Simulation summary

An F atom (bonded to Si, and to Ga of the surface; F-Si 1.92 Å, F-surface Ga 1.92 Å) of intact adsorbed SiF4 on clean (10-10)-oriented GaN surface (surface coverage 1.01 nm⁻²) was studied in PBEsol ΔSCF on r²SCAN+rVV10 geometries (remark: not checked against measurements; partly dissociated, with a bond stretched by over 18%), where its F 1s binding energy shift relative to F bonded to Si in gas-phase SiF4 equals -3.94 eV.